According to SevenNet-0 (machine-learned potential), intermetallic Ti5Fe4Ga [P4/mmm, No. 123] has a min. optical phonon freq. at Γ (imag. as negative) of 32.03 cm⁻¹.